First-principles data

CsK₂Cr₃Te₆ (space group C2/m), ferromagnetic (001) planes stacked antiferromagnetically | optPBE-vdW | total magnetic moment per atom: 0.00 μ_B/atom
wolframite nickel(II) tungstate, parallel spins | r²SCAN | total magnetic moment per atom: 0.33 μ_B/atom
Mg₅Ni₃O₈ (space group R-3m), ↑↑↓ | PBEsol+SOC | total magnetic moment per atom: 0.12 μ_B/atom
MnAs₂O₆ (space group P-31m), ↑↑↓ | LDA (VWN)+U | total magnetic moment per atom: 0.19 μ_B/atom
Co4Au (space group I4/m), spins ferromagnetic | HISS | total magnetic moment per atom: 1.52 μ_B/atom
NdCuIn3 (space group I4mm) | PBEsol | total magnetic moment per atom: 0.71 μ_B/atom
K₃OsS₄ (space group I4/mmm) | PBEsol+SOC | total magnetic moment per atom: 0.07 μ_B/atom
LaMnNP (space group P4/nmm) | PBEsol+SOC | total magnetic moment per atom: 0.36 μ_B/atom
Co₂AuCu₂In (space group P3m1) | LDA | total magnetic moment per atom: 0.33 μ_B/atom
copper metasilicate (space group Pmma) | HSE06+D3(BJ) (remark: not the ground state) | total magnetic moment per atom: 0.20 μ_B/atom
SrCoCuZn (space group R3m), in the SrPdCuZn lattice | HSE06 | total magnetic moment per atom: 0.48 μ_B/atom
Hf2NbMn3 (space group R-3m) | r²SCAN | total magnetic moment per atom: 0.69 μ_B/atom